Na2MgZnB2N4 (C222)
functional: r²SCAN
remark: doubtful: the cell and its end members may not have kept one structure
enthalpy of mixing ΔH_mix from the I-4m2 end members NaMgBN2 and NaZnBN2: 0.576 meV per atom